First-principles data

[DFT (r2SCAN)] low-density amorphous InGaZnO4 (5.24 g/cm³), Ga atom (bonded to 5 O; to 4 O without the defect; 2.54 Å from the defect) at interstitial H (charge -1; as a hydroxyl; nearest metals Ga at 2.5 Å, In at 2.6 Å, In at 2.9 Å, Ga at 2.9 Å and In at 3.0 Å) (remark: not checked against measurements; a learned potential made the glass; metals trap two of the electrons, and in HSE06 such forms are almost never as stable as charge +1; includes a lasting rearrangement of the glass; without the cell's charged background, about 0.2 eV higher per unit of positive charge; with the core hole its sign may differ): initial-state Ga 1s binding-energy shift (relative to its element's mean in the defect-free film) = 0.15 eV, initial-state Ga 1s binding-energy shift (relative to the same atom without the defect) = -0.28 eV
[DFT (r2SCAN)] amorphous In2O3, O atom (bonded to 4 In; 3.05 Å from the defect) at an O vacancy (charge +2; the missing O was bonded to 3 In; nearest metals In at 2.5 Å, In at 2.7 Å, In at 2.8 Å, In at 2.9 Å and In at 3.6 Å) (remark: not checked against measurements; a learned potential made the glass; without the cell's charged background, about 0.2 eV higher per unit of positive charge; with the core hole its sign may differ): initial-state O 1s binding-energy shift (relative to its element's mean in the defect-free film) = 0.47 eV, initial-state O 1s binding-energy shift (relative to the same atom without the defect) = -0.01 eV
[r2SCAN+rVV10] F-covered Nb(110) (7.3 F atoms per nm² on the terrace), etch step *NbF4 + *F → NbF5(g) (the Nb is an adatom, and takes F from the terrace), 1.23 nm² cell: Nb-F distance at the transition state (a bond that the reaction forms) = 2.81 Å, Nb-F distance at the transition state (a bond that the reaction breaks, shortest of 3) = 2.07 Å, Nb-F distance at the transition state (a bond that the reaction breaks, longest of 3) = 3.38 Å, lower bound on the transition state's imaginary frequency = 75 cm-1
[HSE06 + Boltzmann transport with a constant mean free path] Al9 Rh2 [P21/c], r2SCAN structure, axes a < b < c (remark: not checked against measurements): transverse orbital magnetoresistance Δρ/ρ (averaged over three axes, with field times mean free path at 100 T nm) = 3.3 %, transverse orbital magnetoresistance Δρ/ρ (averaged over three axes, with field times mean free path at 1000 T nm) = 66 %, longitudinal orbital magnetoresistance Δρ/ρ (averaged over three axes, with field times mean free path at 100 T nm) = 2.0 %, longitudinal orbital magnetoresistance Δρ/ρ (averaged over three axes, with field times mean free path at 1000 T nm) = 32 %
[CCSD(T)//ωB97X-D3(BJ)] gas-phase electron-impact dissociative ionization SeO(OH) + e⁻ → OH⁺ + SeO + 2e⁻ (remark: not checked against measurements): thermochemical threshold energy at 0 K = 15.51 eV
[r2SCAN+rVV10] HNEtMe adsorbed on bare monoclinic HfO2(-111), coverage 0.76 per nm², intact: deformation energy of the surface = 0.22 eV, deformation energy of the adsorbate = 0.07 eV, interaction energy of the deformed adsorbate and surface = -1.98 eV, nonlocal dispersion term of the adsorption energy = -0.41 eV
[rev-vdW-DF2] NH3* dissociation to NH2* and H* on Ir(111) with 1.2 preadsorbed methylcyclopentadienyl groups per nm², 1.61 nm² cell (remark: this method missed its lab check on clean surfaces' barriers): activation barrier from the adsorbed reactant = 1.24 eV, reverse activation barrier from the separately adsorbed products = 0.90 eV
[RPBE//rev-vdW-DF2] CH3(ads) → CH2(ads) + H(ads) on the Mo(321) surface: activation barrier from the adsorbed reactant = 0.94 eV
[DFT (r2SCAN)] NiAl (nickel monoaluminide) [Pm-3m], V_Ni–P complex, P next to 8 Al and 6 Ni (remark: not checked against measurements): binding energy of interstitial P to the vacancy (positive if they attract, without zero-point energy) = 3.16 eV, binding energy of interstitial P to the vacancy (positive if they attract, with zero-point energy) = 3.19 eV
[optB88-vdW//PBE0-D3(BJ)] gas-phase reaction SiH2Cl2 → SiHCl + HCl (remark: not checked against measurements): reaction enthalpy at 298 K = 266.1 kJ/mol
[r2SCAN+rVV10] carbon-doped oxide (SiCOH) with one CH3 for every three Si (amorphous Si30C10O55H30 model), reaction Si-O + HCl → Si-Cl + H-O of one molecule with one Si-O bond, at one 1.62 Å bond picked as typical, with the attacked Si bonded to 4 O, and the leaving O to 2 Si at an angle of 137° to the bond, at the transition state (remark: the glass is a bond-switching model; the highest of 2 saddles; a higher saddle may lie on the way): Bader charge of the attacked Si = 3.19 e, Bader charge of the leaving O = -1.47 e, Bader charge of the molecule's Cl = -0.76 e, Bader charge of the transferred H = 0.64 e
[optB88-vdW//r2SCAN+rVV10] amorphous SiO2 with 4.1 OH per 100 Å² of surface, reaction C5H9O2* + H2O → tBuCOOH + OH* at a full inhibitor layer of pivalic acid (bound by tBuCOOH + OH* → C5H9O2* + H2O; 2.8 per nm²), 1.45 nm² cell (remark: r2SCAN+rVV10 missed its lab check on layers' densities and losses; one patch of a glass that a learned potential made; the slab has a lower form): reaction energy (from the separated reactants to the adsorbed products) = -0.33 eV, reaction energy (from the separated reactants to the separated products) = 0.49 eV, desorption energy of the gaseous product = 0.82 eV
[RPBE] β1-NiZn [P4/mmm] (remark: not checked against measurements): electron-phonon coupling constant λ = 0.130, transport electron-phonon coupling constant λ_tr (along a) = 0.143, transport electron-phonon coupling constant λ_tr (along c) = 0.148, logarithmic average phonon energy ω_log = 15.3 meV
[r2SCAN+rVV10//rev-vdW-DF2] AlHCl(ads) → AlCl(ads) + H(ads) on the W(110) surface (remark: the same calculation in rev-vdW-DF2 missed its lab check; no saddle, as the path falls straight to the products): energy of the proposed path's top above the adsorbed reactant = 0.01 eV
[rev-vdW-DF2] solid Zn(C9H12N2)(acac)2 (C9H12N2 has SMILES c1cc(N2CCCC2)ccn1), molecular crystal, space group Fdd2, 2 formula units per primitive cell: mean Zn-O bond length = 2.050 Å, mean Zn-N bond length = 2.038 Å, shortest intermolecular C-H contact = 2.56 Å, shortest intermolecular O-H contact = 2.44 Å, shortest intermolecular N-H contact = 2.63 Å, shortest intermolecular Zn-C contact = 3.81 Å
[hybrid DFT (HSE06)] a Si dangling bond (backed by two Si and one O) near the interface of Al2O3 on Si(001), 0.6 Å into the Si from interface 1, the upper (001) face of Si against Al2O3, total charge 0, reaction: Si• + H2O → Si-OH + H (remark: one path at one site in one model; the released atom ends up bonded, not free; an end point may not be fully relaxed; more than one step, with one saddle converged; not checked against measurements): energy of the transition state relative to the neutral dangling bond alone and H2O in the gas = 0.32 eV